First-principles data

Task: estimate the RPBE result for Na6BiSbO8 (space group P2) ((100) plane strained biaxially by -1.5%).
Answer: calculated bandgap energy 1.4 eV

Task: estimate the vdW-DF2 result for PbSnSeTe (space group P4/mmm) ((001) in-plane biaxial strain of -3%, no out-of-plane cell relaxation).
Answer: strain-induced change in total energy 21.61 meV atom⁻¹ and average in-plane stress (tensile positive) -3.525 GPa

Task: estimate the DFT (PBEsol) result for La2PdCoSi4 (space group Amm2) (at 4 GPa).
Answer: unit-cell parameter a 6.444 angstrom, lattice parameter b 3.898 angstrom, cell parameter along the c axis 11.29 angstrom, calculated density 6.506 g/cm^3, avg. NN distance r_NN 2.499 angstrom and min. Pd–1NN distance 2.420 angstrom

Task: estimate the HSE06 hybrid DFT result for hexagonal GaN.
Answer: calculated min. direct gap 3.227 eV
In experiments on GaN (P63mc), the band gap is 3.42 eV (wurtzite, 300 K).

Task: estimate the DFT-LDA result for WS2 (space group P63/mmc) (+2.4% uniaxial strain along [11-20]).
Answer: calculated bandgap energy 0.8 eV
Experiment gives unstrained WS2 (2H, P63/mmc) a band gap of 1.35 eV (bulk).

Q: What does PET-MAD-S 1.6 (machine-learned potential) give for Ta3W4 (space group R3)?
A: The formation energy per atom is -0.1 eV per atom.

Q: What does WC give for K2CdZnAs2 (space group P-6m2)?
A: The mean atomic volume is 28 A^3/atom.

Q: What does DFT (PBEsol) give for Co3NiSi8 (space group Cmmm)?
A: The unit-cell parameter a is 7.519 angstrom, the lattice parameter b is 10.65 angstrom, the cell parameter along the c axis is 3.764 angstrom, the calculated density is 5.068 g/cm^3, the avg. NN distance r_NN is 2.294 angstrom and the min. Ni–1NN distance is 2.322 angstrom.

Task: estimate the PET-OMat-S (machine-learned potential) result for Ba3C (space group P63/mcm) ((0001) plane strained biaxially by +1%).
Answer: strain-induced change in total energy 0.765 meV atom⁻¹ and average in-plane stress (tensile positive) 0.188 GPa

Task: estimate the DFT (PBE) result for CuNbO3 (space group R3c) (remark: doubtful: it includes the strain energy of another functional's geometry).
Answer: formation energy per atom -1.9 eV per atom

Q: What does DFT (PBE) give for PbZnS2 (space group R-3m) (remark: doubtful: the gap is so narrow that the bands may be inverted)?
A: The conduction-band effective mass is 0.21 m₀.

Task: estimate the r2SCAN meta-GGA result for GaIn2As3 (space group P3m1) (remark: doubtful: so small a gap may close between the k-points).
Answer: calculated bandgap energy 0.1 eV